Calculated properties

## ferroelectric LiTaO3 (space group R3c), Cu on Ta's site
r2SCAN results
remark: this charge state isn't settled
Bader charge on Cu for defect charge state q = +4: 1.45 e

## hexagonal lanthanum(III) oxide, Cu_{La}
r2SCAN results
Bader charge on Cu for defect charge state q = -4: -0.19 e